## Ge11.5As47Te12Se29.5 glass (at.%)
r2SCAN+D3 results
remark: a learned potential made the glass
calculated gap without tail states: 1.36 eV